When Ta3ZrN2 (space group Pc) (compare: mixture) is calculated with BEEF-vdW, the formation energy calculated with the BEEF-vdW functional is -0.926 eV/atom, the Bayesian error estimate for the energy of formation (BEEF-vdW) is 0.140 eV/atom, the ensemble error estimate for the energy with respect to the mixture of competing phases is 23 meV/atom and the fraction of the ensemble in which it is lower in energy than the mixture of competing phases is 2 %.

When Y3Pt5Al6 (space group Immm) (compare: elements) is calculated with BEEF-vdW, the formation energy calculated with the BEEF-vdW functional is -1.083 eV/atom and the Bayesian error estimate for the energy of formation (BEEF-vdW) is 0.144 eV/atom.

We ran BEEF-vdW on MnNi3Be4 (space group I4/mmm) (compare: mixture) and found that its formation energy calculated with the BEEF-vdW functional is -0.341 eV/atom, its Bayesian error estimate for the energy of formation (BEEF-vdW) is 0.029 eV/atom, its ensemble error estimate for the energy with respect to the mixture of competing phases is 14 meV/atom and its fraction of the ensemble in which it is lower in energy than the mixture of competing phases is 1 %.

We ran BEEF-vdW on SrZnF4 (space group I41/a) (compare: mixture) and found that its formation energy calculated with the BEEF-vdW functional is -3.276 eV/atom, its Bayesian error estimate for the energy of formation (BEEF-vdW) is 0.256 eV/atom, its ensemble error estimate for the energy with respect to the mixture of competing phases is 31 meV/atom and its fraction of the ensemble in which it is lower in energy than the mixture of competing phases is 69 %.

We ran BEEF-vdW on LaAg3F12 (space group Im-3) (compare: mixture) (remark: relaxed again to a volume 11% larger than its try's) and found that its formation energy calculated with the BEEF-vdW functional is -1.891 eV/atom, its Bayesian error estimate for the energy of formation (BEEF-vdW) is 0.207 eV/atom, its ensemble error estimate for the energy with respect to the mixture of competing phases is 41 meV/atom and its fraction of the ensemble in which it is lower in energy than the mixture of competing phases is 57 %.

When Sn2Cs4S5 (space group Cm) (compare: mixture) is calculated with BEEF-vdW, the formation energy calculated with the BEEF-vdW functional is -1.031 eV/atom, the Bayesian error estimate for the energy of formation (BEEF-vdW) is 0.102 eV/atom, the ensemble error estimate for the energy with respect to the mixture of competing phases is 13 meV/atom and the fraction of the ensemble in which it is lower in energy than the mixture of competing phases is 26 %.

When NiLi3OF3 (space group P4/mmm) (compare: mixture) is calculated with BEEF-vdW, the formation energy calculated with the BEEF-vdW functional is -2.408 eV/atom, the Bayesian error estimate for the energy of formation (BEEF-vdW) is 0.235 eV/atom, the ensemble error estimate for the energy with respect to the mixture of competing phases is 8 meV/atom and the fraction of the ensemble in which it is lower in energy than the mixture of competing phases is 0.0 %.

When TiNbN2 (space group R-3m) (compare: elements) is calculated with BEEF-vdW, the formation energy calculated with the BEEF-vdW functional is -1.273 eV/atom and the Bayesian error estimate for the energy of formation (BEEF-vdW) is 0.218 eV/atom.

When IrZr2 (space group I4/mcm) (compare: structure) is calculated with BEEF-vdW, the formation energy calculated with the BEEF-vdW functional is -0.658 eV/atom, the Bayesian error estimate for the energy of formation (BEEF-vdW) is 0.103 eV/atom, the BEEF-vdW error estimate for the energy above the trial's reported lower-lying structure is 35 meV/atom and the ensemble probability of being more stable than the lower-energy structure reported in its trial is 41 %.

We ran BEEF-vdW on Hf2NbB4N (space group P63/mmc) (compare: mixture) and found that its formation energy calculated with the BEEF-vdW functional is -1.063 eV/atom, its Bayesian error estimate for the energy of formation (BEEF-vdW) is 0.084 eV/atom, its ensemble error estimate for the energy with respect to the mixture of competing phases is 8 meV/atom and its fraction of the ensemble in which it is lower in energy than the mixture of competing phases is 1 %.

We ran BEEF-vdW on SnNi3C (space group Pm-3m) (compare: elements) and found that its formation energy calculated with the BEEF-vdW functional is 0.074 eV/atom and its Bayesian error estimate for the energy of formation (BEEF-vdW) is 0.115 eV/atom.

When Ga3Ti4 (space group P6/mmm) (compare: mixture) is calculated with BEEF-vdW, the formation energy calculated with the BEEF-vdW functional is -0.389 eV/atom, the Bayesian error estimate for the energy of formation (BEEF-vdW) is 0.106 eV/atom, the ensemble error estimate for the energy with respect to the mixture of competing phases is 21 meV/atom and the fraction of the ensemble in which it is lower in energy than the mixture of competing phases is 11 %.

We ran BEEF-vdW on beta-hafnium nitride iodide (compare: structure) and found that its formation energy calculated with the BEEF-vdW functional is -1.322 eV/atom, its Bayesian error estimate for the energy of formation (BEEF-vdW) is 0.171 eV/atom, its BEEF-vdW error estimate for the energy above the trial's reported lower-lying structure is 25 meV/atom and its ensemble probability of being more stable than the lower-energy structure reported in its trial is 0.0 %.

When Li7Si2O10As (space group Cm) (compare: mixture) is calculated with BEEF-vdW, the formation energy calculated with the BEEF-vdW functional is -2.318 eV/atom, the Bayesian error estimate for the energy of formation (BEEF-vdW) is 0.214 eV/atom, the ensemble error estimate for the energy with respect to the mixture of competing phases is 3 meV/atom and the fraction of the ensemble in which it is lower in energy than the mixture of competing phases is 0.0 %.